First-principles data

| crystal | space group | case | functional | remark | result |
|---|---|---|---|---|---|
| rhombohedral Rh3Cu | R-3m | (11-20) surface plane, 8.0 Å thin film | r2SCAN+SOC | doubtful: it includes the strain energy of another functional's geometry | specific surface energy 2.42 J m⁻² |
| monoclinic Nb2RuTe4 | C2/m | (110) surface plane, 7.1 Å thin film | HSE06 | doubtful: it includes the strain energy of another functional's geometry | specific surface energy 0.65 J m⁻² |
| LiZnCl3 | - | neutral chlorine-site vacancy (2-fold site) in a sheet, 40 atoms/cell | HISS | doubtful | IP 6.72 eV |
| tetragonal Zr3Pd2In | P4/mmm | (110) surface plane, 8.9 Å thin film | PBEsol | - | vacuum work function 3.88 eV |
| orthorhombic MnAu14Ge | Amm2 | - | LDA | - | DOS near EF (about ±0.4 eV) 0.380 states/eV per atom; spin polarisation of the electronic states near the Fermi level -12.63 %; maximum local spin moment 4.055 μ_B |
| orthorhombic RuCoAl2 | Pmm2 | neutral aluminum-site vacancy (next to 6 Al, 2 Co and 6 Ru), relative to the pure elements, supercell of 24 atoms | MS-PBEl | doubtful: it includes the strain energy of another functional's geometry | ΔEf 4.69 eV |
| trigonal K2SiH6 | - | - | r²SCAN | - | harmonic mean of the directional hole effective masses 0.977 m_0 |
| Sc4WRu5 | P4/mmm | (101) surface, 12.3 Å film | r2SCAN+SOC | - | DOS near EF (about ±0.2 eV) 0.637 states/eV per atom |
| tetragonal ZrPt5Zn4 | P4/mmm | (110) surface plane, 8.2 Å thin film | vdW-DF3-opt2 | - | DOS near EF (about ±0.2 eV) 0.521 states/eV per atom |
| Co12CuPd3 | P-6m2 | - | PBEsol | - | magnetic moment per atom 1.27 μB/atom |
| Nb2W2S3Se5 | Pm | neutral Se vacancy (site 3 of 5), 24-atom cell | rev-vdW-DF2 | - | DOS near EF (about ±0.4 eV) 0.441 states/eV per atom |
| orthorhombic Fr2BeSe2 | Ibam | copper-on-beryllium substitution, 1/6 substitution | HSE06 | - | energy of substitution 1.51 eV |
| cubic Ba2ZrRuO6 | Fm-3m | neutral zirconium antisite on the barium site, relative to the pure elements, supercell of 30 atoms | PBEsol | - | ΔEf 1.12 eV |
| orthorhombic Ca2Ni6CuAg3 | Imm2 | - | r²SCAN | - | cell volume per atom 15.5 A^3/atom |
| cubic FrK2As | Fm-3m | (110) surface plane, 11.7 Å thin film | mBEEF | - | calculated E_gap 0.29 eV |
| ZrSe2I2 | C2/m | sheet, 1 layer | r2SCAN+D3(BJ) | - | calculated lowest direct bandgap 1.661 eV |